{"formula": "IrAlSe₃", "sg": "R3̄, no. 148", "xc": "HSE06", "calculated bandgap [eV]": 1.77}